First-principles data

Ga3AlP4 (P1) by PBEsol (remark: doubtful: it relaxed to a cell whose proportions differ from the given one's by over 8%) → calculated largest energy gap near the Fermi level 1.463 eV, calculated E_LUMO − E_HOMO 1.463 eV
In2AlGaTe4 (P3m1) by PBE+D3(BJ) → bulk elastic modulus 25 GPa
In2GaP3 (Imm2), (100) surface, 6.1 Å film by HSE06@PBE → calculated smallest valence-to-conduction band gap at the same k-point 1.635 eV
Sc₂InN₃ (No. 71) by PBEsol → bulk elastic modulus 200 GPa
fluorite-type LuH2 (Fm-3m), neutral H vacancy, 24-atom cell by r2SCAN → average outward displacement of the defect's nearest neighbors -0.010 Å, largest atomic shift in the host crystal 0.029 Å
Ac₄O₄BrCl₃ (No. 107) by PBEsol → aggregate shear-wave velocity VS 2.109 km/s, elastic-constant Debye temperature TD 253.0 K
L11 PtCu (No. 166), neutral missing Pt atom, periodic cell with 32 atoms by PBE → density of states N(E) averaged over approximately EF ± 0.4 eV 0.571 states/eV per atom
TaNb₃N₄O₄ (No. 8) by PBEsol → volume per atom 13.4 Å^3/atom
SnO₂(0001) slab (No. 154), d_slab = 8.3 Å by SCAN (remark: doubtful: it includes the strain energy of another functional's geometry) → surface energy σ 0.62 J m-2
TaWMo₂ (No. 225) by PBEsol → density of states N(E) averaged over approximately EF ± 0.2 eV 0.454 states/eV per atom, avg. Fermi velocity vF 7.348 10⁵ m/s
Mg₂CdC₃N₆ (No. 12) by rVV10 (remark: doubtful: it includes the strain energy of another functional's geometry) → formation energy from the elements -0.51 eV per atom
vacancy-ordered double perovskite Rb₂PdCl₆(111) slab, d_slab = 22.8 Å by PBEsol → ionization potential (IP) 6.66 eV
Bi₃SbS₂TeSe₃ (No. 8), two-dimensional structure, 1 layer thick by PET-MAD-S 1.6+D3(BJ) (machine-learned potential) → cleavage energy Ecl 0.36 J m-2
ZrO₂(100) slab (No. 137), d_slab = 7.2 Å by PBE → calculated VBM–CBM gap 3.51 eV [lab value: bulk ZrO2 (tetragonal, P42/nmc): band gap 5.8 eV]
hcp Pd (P63/mmc) by PBE → cell length a 2.768 Å, unit-cell edge length c 4.633 Å, density 11.49 g cm⁻³, ⟨dNN⟩ 2.768 Å, shortest interatomic distance d_min 2.768 Å [lab value: Pd (Fm-3m): density 12.02 g/cm³ (wrought metal)]
CoP₂(001) slab (No. 14), d_slab = 10.2 Å by r2SCAN → work function φ 5.21 eV